Calculated properties

[r²SCAN] Hf2SnSiO8 (Cmm2): energy of formation = -3.0 eV per atom
[MACE-MPA-0 (machine-learned potential)] Ga4Si3GeO14 (R-3m): bulk modulus = 219 GPa
[DFT-LDA] NaMnAsO4 (I-4): largest spin moment on one atom = 4.192 μB
[r²SCAN] K2PbSnGeSe4 (Cm): lattice constant a = 17.38 Å, lattice constant b = 4.089 Å, lattice constant c = 8.575 Å, density = 4.921 g/cm³, mean distance to the nearest neighbour = 2.808 Å, β of the conventional cell = 118.6 °
[GGA-PBEsol] Sc2AlNbO7 (C2/m), C2/m order with 0% unlike pairs: energy of formation = -3.1 eV per atom
[PET-OMat-S (machine-learned potential)] SrZn2Te3 (P-3m1): bulk modulus = 43 GPa
[GGA-PBEsol] K2PbI4 (Imma): volume = 42 Å³ per atom
[GW (G0W0@r²SCAN)] C4H4Br2 (P-1): calculated band gap = 5.3 eV
[HSE] HfTiS2Se2 (Cm): calculated smallest direct gap = 0.736 eV
[HSE] Mg2LaTaO6 (R-3): onset of strong absorption (10 per μm) = 6.109 eV, reflectance at 589 nm = 9.961 %, refractive index at 589 nm = 1.922, extinction coefficient at 589 nm = 0.000, refractive index at 193 nm = 2.924, extinction coefficient at 193 nm = 0.775
[rev-vdW-DF2] Bi2Si3O9 (P6_3/m): energy of formation = -2.4 eV per atom
[r²SCAN] V2GaC MAX phase, +1% biaxial strain in the (0001) plane: lattice constant a = 2.947 Å, lattice constant c = 12.69 Å, density = 6.393 g/cm³, mean distance to the nearest neighbour = 2.186 Å, shortest distance from Ga to its first shell of neighbours = 2.693 Å, longest distance from Ga to its first shell of neighbours = 2.947 Å [observed: unstrained V2GaC (MAX phase, P63/mmc): a = 2.93, c = 12.84 Å; unstrained V2GaC (P63/mmc): density 6.39 g/cm³ (theoretical density from lattice parameters)]
[PET-OMAD-S (machine-learned potential)] Hg3AsI3 (Pm): energy of formation = -0.3 eV per atom
[HSE] ZrMnZn3Hg (R3m), +1.6% uniaxial strain along [0001]: density of states within about 0.2 eV of the Fermi level = 0.494 states/eV per atom, spin polarisation near the Fermi level = -25.70 %, largest spin moment on one atom = 4.058 μB
[SCAN] Al3S4 (Cmmm): density of states within about 0.2 eV of the Fermi level = 0.131 states/eV per atom
[r²SCAN] TiPd2 (I4/mmm), +1.5% uniaxial strain along [100]: volume = 15 Å³ per atom